First-principles data

| crystal | system | theory | remark | ΔE_rxn (species adsorbed separately) [eV] |
|---|---|---|---|---|
| Ru(cyclo-CCHCHCHCH)(CH₃)(CO)₂* → Ru(CH₃)(CO)₂* + cyclo-CCHCHCHCH* on Ru(0001) | - | RPBE//rev-vdW-DF2 | this method puts whole depositions too far uphill | 0.72 |
| the reaction chain-C6* → 2 CCC* on Mo(321) | chain-C6: a chain of bare carbon atoms | optB88-vdW//rev-vdW-DF2 | not checked against measurements | -0.43 |